DFT-PBEsol predicts that Sc2Se3 (P21/m) has a min. optical phonon freq. at Γ (imag. as negative) of 63.99 cm-1.
PBEsol+D3(BJ) predicts that a neutral Ga vacancy (site 1 of 4) in InGa2AsSb2 (Pm) (24-atom cell, from the pure elements) (remark: doubtful: it includes the strain energy of another functional's geometry) has a formation energy of 1.97 eV.
hybrid DFT (HSE06) predicts that the neutral point defect V_S (4-fold site) in HfMnInS3 (Cmcm) (36-atom host supercell, chemical potentials taken from the elemental phases) (remark: not the ground state; doubtful: it includes the strain energy of another functional's geometry) has a formation energy of 3.84 eV.
DFT-PBEsol gives In15PdSb16 (I-43m) (remark: doubtful) a maximum atom-resolved spin moment of 0.010 μ_B.
DFT (r2SCAN) gives the neutral point defect Sb_P (site 2 of 3) in Ga7P3As2Sb2 (Cm) (42-atom host supercell, chemical potentials taken from the elemental phases) a formation energy of 0.53 eV.
DFT (r2SCAN) predicts that the (11-20) surface plane of ScPdSi (P-6m2) (thickness t = 6.3 Å) has an avg. NN distance rNN of 2.544 Å and a slab thickness d between the centres of the outermost atoms of 4.371 Å.
AM05 gives Ba2PbBr3I3 (P-62m) (remark: doubtful: the cell and its end members may not have kept one structure) an energy relative to the composition-weighted average of BaBrI and PbBrI in their P-62m forms of 10.80 meV per atom.
When NiMoO4 (C2/m) is measured, the formation enthalpy is -251.3 kcal/mol (298 K). r²SCAN+rVV10 gives α-NiMoO4 (C2/m) an E_form of -1.88 eV/atom.
hybrid DFT (HSE06) gives the (100) surface plane of CaMg2Zn9 (C2/m) (thickness t = 4.2 Å) (remark: doubtful: it includes the strain energy of another functional's geometry) a γ_surf of 0.94 J/m^2.
DFT-PBEsol gives the (010) surface plane of SnGeTe2 (Cm) (thickness t = 10.7 Å) an E_vac − E_VBM of 4.57 eV.
optPBE-vdW gives Ag2In (Pnma) a density of electronic states g(E) within roughly 0.4 eV on either side of the Fermi level of 0.296 states/eV per atom.
r²SCAN+rVV10 gives Mo5S3Se7 (Cm) a calculated max. energy gap near EF of 0.970 eV and a calculated E_LUMO − E_HOMO of 0.970 eV.